PBE run on PtNi3GeSi3 in Pm, -2.4% biaxial strain in the (001) plane finished: maximum first-shell bond length around silicon = 2.668 Å, strain along the (001) plane normal = 2.634 %
PBEsol run on SiGe in Iba2 finished: maximum first-shell bond length around silicon = 2.434 Å
PBE run on ordered Hf0.5Zr0.5Si2 in No. 51, +1% biaxial strain in the (010) plane finished: maximum first-shell bond length around silicon = 2.994 Å, strain along the (010) plane normal = -0.690 %
PBEsol run on CoNi2Si6 in Immm, -1.5% biaxial strain in the (001) plane finished: maximum first-shell bond length around silicon = 2.325 Å, strain along the (001) plane normal = 1.096 %